fluorinated bixbyite Y2O3(111), with 3.1 bridging F per nm², F atom (in C5HF6O2; bonded to C; 3.2 Å above the adsorbate-free surface's top heavy atom; one of 3 alike) of reacted hexafluoroacetylacetone (enol) (split into C5HF6O2 (on Y) and H (on O)), coverage 0.52 per nm² / r2SCAN on r2SCAN+rVV10 geometries (remark: other products may be lower) / Bader effective charge of fluorine in the ground state -0.66 e / atoms-in-molecules (AIM) charge on F with the core vacancy present and its charge counted 0.07 e / adsorbate's uptake of Bader electrons in response to core ionisation (overstates the charge transfer) 0.09 / range of initial-state F 1s core-level shifts among like atoms (max − min) 0.11 eV
GaN (wurtzite), Zn content 8.33% and Si content 8.33% of cation sites, biaxially strained (-2%) (0001) film, single Ga$_{40}$Zn$_{4}$Si$_{4}$N$_{48}$ SQS, coherent polarization reversal through the layered hexagonal phase / r2SCAN+rVV10 / transition-state volume per cation 22.04 Å3 / c/a ratio at the saddle point 1.710 / calculated VBM–CBM gap (at the transition state) 2.1 eV
dimerized Si$_{0.5}$Ge$_{0.5}$(100)-(2×1) with all dimer atoms singly capped by fluorine, etch step (*GeF)(*Si)2SiF + F2(g) → (*Si)2SiF2 + *GeF2 (F2 breaking the Si-Ge dimer bond), target Si bound before the step to F at 1.59 Å, Ge at 2.47 Å and two Si neighbours at 2.35 and 2.35 Å, 2.47 Å bond severed, in-plane cell area 1.22 nm² / HSE06-D3(BJ)//r2SCAN+rVV10 (remark: not checked against measurements; one random arrangement of the alloy) / product energy minus the sum of the isolated reactant energies -7.46 eV
substitutional Mn on Ni sites at the Σ11 (113)[1$\bar{1}$0] symmetric tilt grain boundary of fluorite-type NiSi$_{2}$, A = 0.72 nm² per solute / r2SCAN (remark: not checked against measurements) / impurity segregation energy at the most favourable site with respect to a substitutional lattice site in bulk NiSi$_{2}$ (negative = exothermic) 0.63 eV
gas-phase ligand-exchange reaction WHF$_{5}$ + BH$_{3}$ → WH$_{2}$F$_{4}$ + BH$_{2}$F / PW6B95-D3(BJ)//ωB97X-D3(BJ) (remark: not checked against measurements) / ΔH$_{r}$(T = 298 K) -64.5 kJ/mol
α-AlF3(01-12) at its sixfold site, reaction Al* + 3 F* + PMe3(g) → Al vacancy + AlF3(PMe3)(g) at a top Al atom (originally bonded to 6 F), 1.92 nm² cell / rev-vdW-DF2//r2SCAN+rVV10 (remark: not checked against measurements) / energy of the overall reaction per atom removed 3.31 eV
gas-phase protolysis Ir(CH2CHCHCH2)Cp + HI → Ir(CH2CHCHCH2)I + CpH / ωB97M-V//ωB97X-D3(BJ) (remark: this method missed its lab check on transition metals' reaction enthalpies) / ΔH$_{r}$(T = 298 K) 91.9 kJ/mol / reaction free energy ΔG at 100 °C and 1 bar 74.4 kJ/mol / reaction free energy ΔG at 200 °C and 1 bar 70.3 kJ/mol / reaction free energy ΔG at 300 °C and 1 bar 66.4 kJ/mol / reaction free energy ΔG at 400 °C and 1 bar 62.7 kJ/mol
bare Ru(0001) surface, band of the symmetric C-H stretch of CH3 bonded to Al (one mode per cell) at the reacting site before the step AlMe2* → AlMe* + Me* (earlier: AlMe3 monomer dissociates at its bond to Me), cell covering 1.0 square nanometres / rev-vdW-DF2 (remark: such values missed their lab check in r2SCAN+rVV10; one Me had left the Al atom beforehand, which the equation doesn't show; other bonds also changed, which the equation doesn't show) / harmonic vibrational frequency 2925 cm-1
H$_{3}$PO$_{4}$-induced Ti–O bond scission in TiF$_{3}$-OSi(OH)$_{3}$ (a cluster representing titanium silicate) in water, 3 additional explicit waters, etchant concentration 1 mol/L, via initial coordination of the entering group to the metal / r2SCAN-D4/SMD//B3LYP-D4 (remark: this method missed its lab check; the metal has fewer neighbors than in many solids, so may react far more easily than its film; the metal may hold too few waters; ωB97M-V's barriers on metals are below measured ones; forms with a further bridge, which can be much lower, were left out) / largest free energy barrier at 25 °C measured from the reactants or any preceding minimum 51.1 kJ/mol / log10(k$_{Eyring}$/s⁻¹) per bond at 25 °C with 1 mol/L etchant 3.8
N-decorated O vacancy near the interface of amorphous Al$_{2}$O$_{3}$ on amorphous InGa$_{3}$Zn$_{2}$O$_{8}$, in the amorphous Al$_{2}$O$_{3}$, 1.2 Å away from interface 1 / HSE06 (remark: one site in one model; shallow levels aren't counted; the passivant doesn't stay bonded at the defect; includes a wider rearrangement of the stack; a more oxidized form may be more stable; a charge that is stable in HSE06 wasn't tried in r2SCAN) / stable charge state at the VBM of amorphous InGa$_{3}$Zn$_{2}$O$_{8}$ 5 e
fluorinated m-HfO$_{2}$($\bar{1}$11) at a coverage of 18.3 F atoms nm⁻², O atom (bonded to C and Si, and to Hf of the surface) of intact adsorbed SiMe3(OMe), 0.76 nm⁻² coverage / HSE06 ΔSCF on r2SCAN+rVV10 geometries (remark: its lab check passed, but had no case like this; the surface is metastable, as it has a lower form; a bond of the surface opens) / O 1s binding energy (referenced to the vacuum level of the adsorbate-free surface, calibrated to one measured line) 540.19 eV / O 1s chemical shift referenced to the substrate's own O 1s line 2.24 eV
S diffusion into the Al-terminated Al$_{3}$Ti(110) surface, 1.4 S atoms/nm², from the most stable surface site to the most stable site 2.15–5 Å below the surface / RPBE on rescaled rev-vdW-DF2 geometries (remark: not checked against measurements; the saddle leads to a state with a displaced host atom) / overall activation energy (no ZPE) 4.81 eV
WOCl$_{4}$ + H$_{2}$S → W(OH)(SH)Cl$_{4}$ (addition, gas phase) / transition-state theory with Eckart tunneling on CCSD(T)//ωB97X-D3(BJ) (remark: not checked against measurements; may be far slower at low pressure; its basis overbinds saddles with such heavy atoms, so the barrier is probably too low) / log₁₀[k$_{∞}$(100 °C)/(cm³ molec⁻¹ s⁻¹)] -29.5 / log₁₀[k$_{∞}$(200 °C)/(cm³ molec⁻¹ s⁻¹)] -26.2 / log₁₀[k$_{∞}$(300 °C)/(cm³ molec⁻¹ s⁻¹)] -23.9 / log₁₀[k$_{∞}$(400 °C)/(cm³ molec⁻¹ s⁻¹)] -22.3
a-InGaZnO (In:Ga:Zn = 1:3:6), O atom (bonded to 1 In and 3 Zn; 2.82 Å from the defect) at an O vacancy holding one H (charge +1; as H on metal; the missing O was bonded to 1 Ga and 3 Zn; nearest metals Zn at 1.6 Å, Ga at 2.3 Å, Zn at 2.5 Å, Ga at 3.0 Å and Zn at 3.2 Å) / r2SCAN (remark: not checked against measurements; a learned potential made the glass; without the cell's charged background, about 0.2 eV higher per unit of positive charge; with the core hole its sign may differ) / O 1s binding energy shift in the initial-state approximation, relative to the O mean in the pristine film -0.27 eV / ΔE$_{B}$(O 1s, initial state) with respect to the same site in the defect-free cell 0.32 eV
aqueous-phase oxidation of Si(OH)$_{3}$-Ge(GeH$_{3}$)$_{3}$ (a model cluster for SiGe) with H$_{2}$O$_{2}$ at the Si-Ge bond, alternative path (not the lowest found) via multi-step oxidation, 3 extra explicit waters, 1 M etchant / r2SCAN-D4/SMD//B3LYP-D4 (remark: this method missed its lab check; ωB97M-V's barriers for Ge and SiGe are far above those from measured etch rates) / largest free energy barrier at 25 °C measured from the reactants or any preceding minimum 56.2 kJ/mol
bare Cu(110) surface, reaction CoCp(CO)2 → Co(C5H5)(CO)* + CO* (dissociative adsorption), cell cross-section 1.08 nm² parallel to the surface / r2SCAN+rVV10 (remark: a structure isn't fully relaxed) / ZPE(TS) − ZPE(separated reactants) -0.09 eV
Ge, substitutional Mn dopant, at the measured lattice, charge -2, spin 5/2, about Td symmetry, nucleus: Ge with 4 Ge at 2.44 to 2.45 Å, 8.0 Å from the atom with the most spin, mean of 12 alike / DD-PBE0 on HSE06 geometries (remark: the isotropic part lacks core polarization) / isotropic ⁷³Ge hyperfine constant -0.94 MHz / ⁷³Ge anisotropic hf coupling A$_{aniso}$ (A∥ = A$_{iso}$ + 2A_aniso) -0.04 MHz
reaction H2* + Cl* → HCl* + H* on Si-terminated MnP-type RhSi(011) (axes b < a < c) precovered with 8.8 Cl per nm², 1.58 nm² of surface per periodic cell / rev-vdW-DF2 (remark: this method missed its lab check on clean surfaces' barriers) / reaction barrier referenced to the separately adsorbed reactants 0.69 eV / reverse barrier referenced to the products adsorbed separately 0.65 eV
TiSi$_{2}$O$_{6}$ with an amorphous structure, one N2 molecule, at rest in the lowest-energy site of one cell, centered 3.07 Å from the nearest atom of the pristine glass, shortest contact N–O 2.94 Å / r2SCAN+rVV10 (remark: a learned potential made the glass) / largest harmonic wavenumber of the guest species with the host immobilized 2490 cm-1 / rigid-host harmonic frequency ω of guest mode 2 (in descending order of frequency) 150 cm-1 / harmonic vibrational frequency of the guest's 3rd highest mode with the glass atoms frozen 120 cm-1 / 4th highest harmonic eigenfrequency of the guest with the glass immobilised 110 cm-1 / 5th highest harmonic eigenfrequency of the guest with the glass immobilised 70 cm-1 / 6th highest harmonic eigenfrequency of the guest with the glass immobilised 40 cm-1
unsupported 6-cation-layer slab model of the rutile (P42/mnm) TiO$_{2}$ (110) surface, 2×1 cell, bare, 1 La on Ti sites and 1 F on O sites per 38 Å² cell, dopants in the second cation layer / one-shot HSE06 on r2SCAN+rVV10 orbitals and geometries (remark: the same calculation in r2SCAN+rVV10 missed its lab check) / segregation energy, E(La at site) − E(La at slab centre) -0.329 eV per La
otherwise H-covered Ge(001)-2×1, reaction GeCl4(g) → GeCl3* + Cl* (dissociative adsorption; GeCl3 goes to the Ge atom and Cl to the Sn atom) at the two atoms of one dimer (bare Ge and bare Sn), 2.56 nm² cell / r2SCAN+rVV10 (remark: this method missed its lab check on barriers; the saddle covers only part of the step) / activation energy with respect to the adsorbed reactant 0.39 eV / saddle-point energy relative to the separated reactants -0.08 eV
underdense amorphous InGaZnO$_{4}$ of density 5.24 g/cm³, Zn atom (neighbours O at 1.91, 1.95 and 2.13 Å; H at 1.68 Å; nearest metal Zn at 2.85 Å; 1.68 Å from the defect) at an O vacancy holding one H (charge 0; as H on metal; the missing O was bonded to 1 In and 2 Zn; nearest metals Zn at 1.6 Å, Zn at 2.0 Å, In at 2.1 Å, Zn at 3.8 Å and In at 4.0 Å) / r2SCAN (remark: a learned potential made the glass; it may ionize in a larger cell; this form is never the stable one in HSE06) / atomic s spin population ρ$_{s}$ in the PAW sphere 0.018 electrons / l = 1 projected spin population in the atom's PAW augmentation sphere 0.019 electrons / local d spin magnetization in the PAW sphere 0.004 electrons
gaseous Mo(PhEt), name: (ethylbenzene)molybdenum / binary-encounter-Bethe (BEB) theory on G0W0 levels//ωB97X-D3(BJ) (remark: not checked against measurements) / total electron impact ionisation cross-section at 8 eV 1.97 Å² / total electron impact ionisation cross-section at 10 eV 3.94 Å² / total electron impact ionisation cross-section at 12 eV 6.09 Å² / total electron impact ionisation cross-section at 15 eV 9.97 Å² / total electron impact ionisation cross-section at 20 eV 16.3 Å² / total electron impact ionisation cross-section at 30 eV 24.5 Å²
clean (110) facet of RuAl, ordered monolayer of the amine C4H11N (R-NH2 → RNH2*, R = butyl) / optB88-vdW on rev-vdW-DF2 geometries (remark: not checked against measurements; r2SCAN+rVV10's magnetism here may be an artefact; a small difference, which magnifies errors) / reaction energy per additional molecule as coverage goes from 3.19 to 3.99 nm⁻² (negative if favourable) -1.1 eV / reaction energy per additional molecule as coverage goes from 3.99 to 5.32 nm⁻² (negative if favourable) -0.9 eV
the gas-phase dissociative ionization e⁻ + MnCp(CO)(PF3) → Mn(CO)(PF3)⁺ + Cp + 2 e⁻ / r2SCAN-D4//ωB97X-D3(BJ) (remark: not checked against measurements; a ground state's spin is unsure) / thermochemical onset at 0 K 10.69 eV
gas-phase ligand exchange Cu(dmap)2 + Al(CH3)2Cl → Cu(dmap)Cl + Al(dmap)(CH3)2, dmap: 1-dimethylamino-2-propoxide / ωB97X-D3(BJ) / length of the newly formed Cu–Cl bond in the first product 2.14 Å / Mayer bond order (MBO) of the newly formed Cu–Cl bond in the first product 0.95 / Hirshfeld charge q(Cu) in the first product 0.57 e / r_Al–O (new bond in product 2) 1.76 Å / Al–O Mayer bond order in the second product (new bond) 1.43 / charge on the aluminum centre in the second product by Hirshfeld partitioning 0.46 e
H-Si(111) surface, reaction Cl(g) + H* → HCl(g) (abstraction by a radical) at a surface Si atom, calculated in a cell of 1.15 square nanometers / HSE06-D3(BJ)//r2SCAN+rVV10 with a ωB97M-V cluster correction (remark: not checked against measurements; other bonds change too) / E$_{rxn}$ (non-interacting reactants to non-interacting products) -1.00 eV / pre-desorption reaction energy E$_{rxn}$ (vs. separated reactants) -1.14 eV / E$_{des}$ of the gas-phase product 0.14 eV
amorphous In-Ga oxide (In:Ga = 1:2), O atom (neighbours Ga at 1.91 Å (which has 4 O), Ga at 1.92 Å (4 O), In at 2.26 Å (5 O); 1.64 Å from the defect) at an O vacancy (charge +2; the missing O was bonded to 3 Ga; nearest metals Ga at 1.9 Å, Ga at 2.1 Å, Ga at 2.4 Å, Ga at 3.1 Å and In at 3.3 Å), 1 eV broadening, energy scale calibrated to ZnO's measured peak / r2SCAN with half a core hole (remark: not checked against measurements; a learned potential made the glass) / absolute height of the 1st of 3 peaks in the oxygen K-edge absorption spectrum 1.37 Mb / O K-edge absorption cross section at the 2nd of 3 peaks 0.42 Mb / O K-edge absorption cross section at the 3rd of 3 peaks 0.47 Mb
wurtzite-phase Al$_{0.75}$Sc$_{0.25}$N in which 2.08% vacancies on the cation sublattice are compensated by 2.08% vacancies on the nitrogen sublattice, zero pressure, single Al$_{35}$Sc$_{12}$N$_{47}$ SQS realization, uniform (no nucleation or domain walls) switching through the layered hexagonal structure / PBEsol / spontaneous polarisation along c, taken as half the switched charge 101.9 μC cm⁻²
pristine Co(0001), surface Co atom (bonded to 9 Co, and to C of the adsorbate; 0.1 Å above the adsorbate-free surface's top heavy atom; one of 2 alike) beside the adsorbed product of the step Co(C5H5)(CO)* → Co(C5H5)* + CO* (earlier: CoCp(CO)2 dissociates at its bond to CO), 1.19 nm⁻² coverage / r2SCAN+rVV10 (remark: the product may have lower forms) / minimum bond distance r$_{min}$(Co–Co) 2.47 Å / longest Co–Co bond 2.49 Å / Co(surface)-C(adsorbate) bond distance 1.73 Å
isolated Al adatom at the A-type step (square microfacet) of Hf(0001) / transition-state theory on PBEsol (remark: the same calculation in r2SCAN+rVV10 missed its lab check on barriers) / hopping rate per path along the step edge, at its foot, at 25 °C 3200 s⁻¹ / hopping rate per path along the step edge, at its foot, at 100 °C 230000 s⁻¹ / hopping rate per path along the step edge, at its foot, at 250 °C 3.1e+07 s⁻¹ / hopping rate per path along the step edge, at its foot, at 400 °C 4.7e+08 s⁻¹
β-Ga2O3 (C2/m), N on O's site next to a vacancy of Ga, on the Ga site with 4 O neighbours at a mean 1.84 Å and the O site with 3 Ga neighbours at a mean 1.91 Å, net spin 1 μB at charge +3 and 0 μB at charge +2, in a metastable form at charge +2 / r2SCAN (remark: one charge is never the lowest (negative U); the same atoms are lower as another defect; it has rearranged away from the named sites) / ΔQ in the one-dimensional configuration coordinate diagram (+3/+2) 3.95 amu^½ Å / largest single-atom relaxation between charge states +3 and +2 0.50 Å